DFT results

gallium mononitride, cadmium–iron complex (Cd_{Ga}–Fe_{Ga}), most stable geometry for each charge state by hybrid DFT (HSE06) (remark: the spin is unsure; not checked against measurements) → relaxation volume in charge state +1 with the Fermi level at the valence band maximum 8.5 Å3, trace of the relaxation volume tensor for q = +1, E_F at the CBM 14.6 Å3, slope of defect formation energy vs. (001) biaxial tensile strain, charge state +1, Fermi level at VBM -187 meV/%, lowest slope of formation energy vs. tensile strain among defect orientations, uniaxial stress along [100], charge +1, Fermi level at the valence band maximum -80 meV/%, upper limit over orientations of the formation energy vs. tensile strain slope, uniaxial stress along [100], charge +1, Fermi energy at the valence band edge -53 meV/%
Si dangling bond (three C back-bonds) near the nitrided SiO2/4H-SiC(0001) and (000-1) interfaces, 0.7 Å into the 4H-SiC from interface 1, the Si face, (0001), of 4H-SiC against nitrided SiO2, total charge -1, reaction: Si-H → bare Si + H in a nearby bond by DFT (r2SCAN) (remark: one path at one site in one model; the climb out of an intermediate well exceeds this barrier; more than one step, with one saddle converged; the same calculation in HSE06 missed its lab check) → reverse activation energy 0.03 eV
reconstructed adsorbate-free β-Si3N4(0001), one impact of a neutral 25 eV O atom, incidence along the surface normal, lateral distance 1.78 Å to the N atom 0.8 Å below the top and 0.46 Å to the Si atom 1.9 Å below the top, slab temperature 0 K by r2SCAN+rVV10 on r2SCAN geometries (remark: not checked against measurements; one trajectory, not a mean) → lasting energy change of the relaxed slab holding the O and whatever left it, at rest, relative to the untouched slab and the free projectile -4.41 eV
amorphous HfO2 with 6.7 OH per nm², then modified (added HCl: 5.0 per nm²), recoil ejection of HfCl2 from the surface, kick along the outward normal to the group HfCl2 as a whole, which has 4 Hf-O and 1 Hf-Cl bonds to the surface and whose Hf lies 1.85 Å below the highest atom, 1.19 nm² cell at 0 K, one trajectory after a recoil of 7.127 eV, the departing fragment being the kicked atoms with any ligands that hung on them, less any that have broken away by r2SCAN molecular dynamics (remark: may be off, as the trajectory didn't conserve energy well; a learned potential made the glass) → normal kinetic energy of the departing fragment at 391.3 fs 0.48 eV, normal kinetic energy of the departing fragment at 488.8 fs 0.32 eV, normal kinetic energy of the departing fragment at 581.8 fs 0.55 eV
the reaction NiCp(NO)* → Ni(NO)* + (Cp)* on Ni/Si-terminated NiSi(111) precovered with 7.8 Ni per nm², 1.16 nm² cell by harmonic transition-state theory on r2SCAN+rVV10//rev-vdW-DF2 (remark: the same calculation in rev-vdW-DF2 missed its lab check on clean surfaces' barriers; may be too fast, as any rise to the separated fragments isn't counted) → log10(k_f/s⁻¹) at 200 °C 6.6, log10(k_f/s⁻¹) at 300 °C 7.7, log10(k_f/s⁻¹) at 400 °C 8.5, common logarithm of the reaction probability per molecule striking the surface from the gas at 300 °C 0.0
Al-site Mn at the commensurate RuAl(110)/TaN(0001) heterointerface, with TaN in the WC structure type and Ta-terminated, one solute per 1.51 nm² of interface, lattice-matched at 6:10 surface cells with a 24.7° twist, mismatch strain of 1.6% and -0.5% taken up by TaN by DFT-PBEsol (remark: the same calculation in r2SCAN missed its lab check; an idealized interface, with no sites tried inside the TaN; the conductor would break within itself first) → Rice-Wang embrittlement energy per solute atom, signed negative for embrittlers and positive for cohesion enhancers, solute ending up on the RuAl fracture surface -0.05 eV
O vacancy near the interfaces of ZrO2 over SiO2 on Si(001), 1.7 Å into amorphous SiO2 from interface 3 (second SiO2/ZrO2 interface), site bonded to 2 Si by TASK (remark: one site in one model; one charge is only metastable; the same calculation in HSE06 missed its lab check) → ε(+1/0) − E_VBM, Si -1.12 eV
α-cristobalite SiO2(101) surface with 4.9 single silanol groups per nm², O atom (in C4H13N2O3Si; bonded to O and Si) of the adsorbed product of the step O-SiH(NMe2)2* + O3 → O-Si(NMe2)2(OOOH)* (earlier: SiH(NMe2)3 binds at O-H and loses NMe2 as HNMe2), adsorption density 0.61 nm⁻² by PBEsol ΔSCF on r2SCAN+rVV10 geometries (remark: its lab check passed, but had no case like this; the product may have lower forms; less sure, as electrons probably drifted into a level that the hole pulls down) → BE(O 1s) relative to E_vac of the surface prior to adsorption (single-line experimental calibration) 538.49 eV, E_B(O 1s) − E_B(substrate O 1s) 0.55 eV